Simulation summary

rutile SnO2, Sn-site Ga, charge -1, no free-carrier scattering, 1e20 defects/cm³
functional: r2SCAN + T-matrix and Boltzmann transport
remark: this method missed its lab check on dopants that give free carriers
average phonon-defect relaxation rate 1/τ at 1.5 THz, mass mismatch only: 0.13 ns⁻¹
average phonon-defect relaxation rate 1/τ at 2 THz, mass mismatch only: 0.46 ns⁻¹
average phonon-defect relaxation rate 1/τ at 3 THz, mass mismatch only: 3.2 ns⁻¹
average phonon-defect relaxation rate 1/τ at 4 THz, mass mismatch only: 17 ns⁻¹
average phonon-defect relaxation rate 1/τ at 6 THz, mass mismatch only: 30 ns⁻¹
average phonon-defect relaxation rate 1/τ at 8 THz, mass mismatch only: 24 ns⁻¹

α-As2Te3 in C2/m, interstitial Li
functional: DD-RSH-CAM + a hydrogenic model with r2SCAN's band mass
remark: a lower state may be missing; spin-orbit coupling matters here, and is left out; this method missed its lab check
(0/1+) charge transition level above the VBM: 0.59 eV
(0/1+) charge transition level below the CBM: 0.00 eV

antipolar orthorhombic (Pbca) Hf0.5Zr0.5O2 with Y on 6.25% of the cation sites and compensating vacancies on 1.56% of the O sites, clamped to the polar phase's (111) plane at +2% biaxial strain, in its own lowest orientation, one quasi-random Hf15Zr15Y2O63 cell
functional: r2SCAN+rVV10
volume per cation: 34.43 Å3
mean in-plane stress (tensile positive): 7.2 GPa

an isolated pair of neutral Ne and Tl atoms, lowest electronic state found, head-on collision, by centre-of-mass energy
functional: scalar-relativistic CCSD(T)
remark: not checked against measurements; lacks spin-orbit coupling, which matters here
distance of closest approach at 1 eV: 2.156 Å
distance of closest approach at 3 eV: 1.863 Å
distance of closest approach at 10 eV: 1.555 Å
distance of closest approach at 30 eV: 1.293 Å
distance of closest approach at 100 eV: 1.015 Å